DFT results

## BeZn3Se3Te (R3m)
evGW0@r²SCAN results
theoretical bandgap: 2.23 eV

## Ca2LaRuO6 (P-1), on the lattice of Ba2LaRuO6
B3PW91 results
remark: doubtful: the cells may differ in a second way, such as a distortion that only some of them made, so their differences needn't come from the stated change
theoretical bandgap: 2.67 eV

## Zr₃SiC (#221)
BEEF-vdW results
remark: without LO-TO splitting
highest-frequency Γ mode without LO–TO splitting: 576 cm^-1

## Mg₂CdTeSe₂ (#4)
DFT-r2SCAN results
electron effective mass: 0.19 m0

## cubic pyrochlore Ca₂Ta₂O₇
DFT-r2SCAN results
remark: doubtful: two programs disagree under PBEsol
total (electronic + ionic) dielectric constant: 62.7
experimental value: Ca2Ta2O7 (monoclinic weberite polytype): static permittivity = 22.6 (ceramic, microwave frequency, corrected for porosity)

## intermetallic IrCd₂ (#225), using the IrIn₂ cell parameters
vdW-DF-C09 results
DOS within ~0.2 eV of EF: 0.420 states/eV per atom
average Fermi velocity: 6.161 10⁵ m/s

## ordered Rb₀.₅K₀.₅PF₄ (#5)
HISS+SOC results
theoretical bandgap: 6.78 eV

## SrMgPt2Ga4 (Amm2)
DFT-r2SCAN results
DOS within ~0.2 eV of EF: 0.304 states/eV per atom

## Fr₂TlIn₃Cl₆ (francium thallium indium chloride) (#38)
DFT-PBEsol results
remark: doubtful: the cells may differ in a second way, such as a distortion that only some of them made, so their differences needn't come from the stated change
highest Gamma-point phonon wavenumber of the calculated cell: 163.3 cm^-1

## ordered TiPtSn₀.₅Si₀.₅ (#160)
DFT-PBEsol results
ΔEf: -0.90 eV per atom

## ordered Si₀.₅Ge₀.₂₅Sn₀.₂₅ (#8)
SCAN+rVV10 results
remark: doubtful: it includes the strain energy of another functional's geometry
ΔEf: 0.23 eV per atom

## NiZrF₆ (nickel zirconium fluoride) (#225), (001) plane strained biaxially by -1.5%
PBE0-1/3 results
lowest optical phonon frequency at Γ (imaginary shown as negative): -71.84 cm^-1

## Mg₂GaPN₄ (#31), (001) plane strained biaxially by -0.8%
M05 results
theoretical bandgap: 5.38 eV

## ZnZrO₃ (zinc zirconium oxide) (#62)
evGW@r²SCAN results
theoretical minimum direct energy gap: 5.122 eV

## Ga3NAs2 (P3m1)
DFT (LDA) results
remark: without LO-TO splitting
highest-frequency Γ mode without LO–TO splitting: 578 cm^-1

## ordered In₀.₂Al₀.₈P (#82)
DFT-r2SCAN results
volume: 21.4 Å3/atom

## SnV2O6 (C2/c)
DFT-r2SCAN results
theoretical bandgap: 0.50 eV

## TiNiSi₂ (titanium nickel silicide) (#129)
DFT-r2SCAN results
remark: without LO-TO splitting
highest-frequency Γ mode without LO–TO splitting: 392 cm^-1

## AgHg₂AlS₄ (silver mercury aluminum sulfide) (#121)
vdW-DF3-opt1 results
remark: doubtful
hole eff. mass (directional harmonic avg.): 1.081 m0

## RbAlPH (#186)
DD-RSH-CAM results
theoretical bandgap: 3.39 eV

## intermetallic Ta₂MoIr (#225)
DFT-PBEsol results
volume: 16.0 Å3/atom

## B3 BeS, under biaxial strain of +3% in the (001) plane, other dimensions fixed
DFT (LDA) results
theoretical bandgap: 2.82 eV
experimental value: unstrained BeS (F-43m): band gap = 5.5 eV

## Mg2PbI6 (C2/m)
DSH results
theoretical bandgap: 3.89 eV

## ordered AgAlS₀.₅Te₀.₅Se (#5)
DFT-HSE06 results
remark: doubtful: it includes the strain energy of another functional's geometry
ΔEf: -0.72 eV per atom

## intermetallic Ti₃Fe (#71)
SCAN+rVV10 results
volume: 14.7 Å3/atom

## YLu3Al4 (Im-3m)
PET-OMat-S (machine-learned potential) results
arithmetic mean of the Voigt and Reuss shear moduli: 30.40 GPa
modulus of elasticity (Hill average): 79.19 GPa
highest Gamma-point phonon wavenumber of the calculated cell: 275.0 cm^-1
ΔH_mix relative to YAl (Pm3̄m) and LuAl (Pm3̄m): 2.226 meV per atom
Poisson's ratio from the Hill-averaged bulk and shear moduli: 0.302

## intermetallic CaAuBi (#186)
SevenNet-l3i5 (machine-learned potential) results
ΔEf: -0.68 eV per atom

## CoPtSi₄ (cobalt platinum silicide) (#123), at 12 gigapascals
BLYP results
volume: 14.3 Å3/atom

## ordered BaTeSe₀.₅S₀.₅ (#1), under biaxial strain of +2.4% in the (001) plane, other dimensions fixed
evGW0@r²SCAN results
theoretical minimum direct energy gap: 2.389 eV

## Ta2Cr3Mn (R-3m)
SOGGA results
volume: 13.2 Å3/atom

## intermetallic MgCu₂Sn₂ (#12)
DFT-PBEsol results
incompressibility: 70 GPa

## intermetallic CoPt₅Cu₆ (#189)
DFT-r2SCAN results
remark: doubtful
polycrystalline transverse sound velocity: 2.152 km/s
Debye temperature ΘD from the average sound velocity: 303.8 K